First-principles data

According to a learned potential, on a structure that the potential relaxed and DFT didn't, Ni3Sb4Zn2 in P3m1, #156 has a volume after relaxation with a machine-learning interatomic potential instead of DFT of 18.24 Å³/atom, an E_f (MLIP energy and geometry, not DFT-relaxed) of -0.225 eV per atom and a ML-potential decomposition energy (negative if stable, structure relaxed by the potential and not by DFT) of 62 meV atom⁻¹. At the r2SCAN+U level, CrO3Rh in R-3, #148 shows a heat of formation of -1.6 eV per atom. According to DFT-PBEsol, Hf5Au2B8 in P-3m1 has a heat of formation of -0.9 eV per atom. According to DD-RSH-CAM, as a correction to r2SCAN+rVV10, the (0001) surface plane of Mo3S16Se26W6 in P3, #143 has a DD-RSH-CAM ionization potential of 5.77 eV and an electron affinity (EA) from the DD-RSH-CAM hybrid functional of 3.71 eV. According to HSE06+D3, CdZnTeSe in R3m has a heat of formation of -0.6 eV per atom. According to DFT (r2SCAN), Ba3PtZrSe2S4 in Cc has a heat of formation of -1.9 eV per atom. According to DFT (r2SCAN), the (110) surface plane of O47SeSi16Ti8 in P1, #1 has a surface energy γ of 0.7 J m⁻². According to DFT (r2SCAN), the (101) surface of Sn5O6 in P21 has a surface energy γ of 0.7 J m⁻². According to DD-r2SCANH with spin-orbit coupling, Cd2LiTe4Tl in I-42m, #121 has an Eg^dir − Eg (DD-r2SCANH) of 0.00 eV. According to DFT (r2SCAN), BaCa7Cu8N8 in I-4m2, #119 has a V/N of 16 Å³/atom. At the DFT (r2SCAN) level, the (001) surface plane of N2SrTi in P4/nmm, #129 (remark: on (001), N next to Sr, H to N and Sr) shows a NH3 dissociation barrier relative to the adsorbed molecule at the r2SCAN level of 0.20 eV and a transition-state energy ETS for dissociative adsorption of NH3 (r²SCAN) of -0.4 eV. According to DFT (r2SCAN), AgBiGa4Ni3Rh2 in P4/nmm, #129 has a density of 10.16 g/cm³, an energy relative to competing phases of 93 meV atom⁻¹, an energy of cohesion of 4.10 eV per atom and a Fermi-level density of states of 0.43 per eV per atom. According to DFT (r2SCAN), Er2AgO4 in Cmce has a V/N of 13 Å³/atom. At the DFT (r2SCAN) level, Eu2O7Pt2 pyrochlore shows a calculated electronic band gap of 0.0 eV. At the DFT-PBEsol level, Ba3Bi2O8 in R-3m, #166 shows a magnetic moment per atom of 0.0 μB/atom. According to DFT (r2SCAN), Fe2Ga in P6_222, #180 has a bulk modulus K of 157 GPa. According to DFT (r2SCAN), Cd2Cr3IrSe8 in P4_332, #212 has a V/N of 22 Å³/atom. According to DFT (r2SCAN), Ge3K2PS11Sc12 in Ama2, #40 has a bulk modulus K of 61 GPa. At the r2SCAN+rVV10 level, Mg2Si2TeY2 in R3m, #160 shows a V/N of 26 Å³/atom. According to DFT (r2SCAN), the (2-1-12) surface of MgHf6N3S6 in P-31m has a surface energy γ of 0.8 J m⁻². At the r2SCANh level, γ-germanium nitride shows a calculated electronic band gap of 3.4 eV. At the DFT (r2SCAN) level, a neutral Cu vacancy in CuSi2P3 in Cc (Cu-rich) shows an energy of formation of 1.4 eV. According to r2SCAN+rVV10, Na2SSe3SiZn in Pc, #7 has a V/N of 24 Å³/atom. At the r2SCAN+U level, the (201) surface plane of CuNi4O5 in C2/m, #12 shows a surface energy γ of 0.9 J m⁻².